Simulation summary

r²SCAN run on near-interface Ge dangling-bond defect backed by one Ge and two Si at SiO2 on relaxed Si0.25Ge0.75(001), 1.4 Å into the Si0.25Ge0.75 from interface 1, total charge +1, reaction: Ge-H + H in a bond of the channel → bare Ge + H2 (remark: one path at one site in one model; the same calculation in HSE06 missed its lab check) finished: reverse barrier = 0.88 eV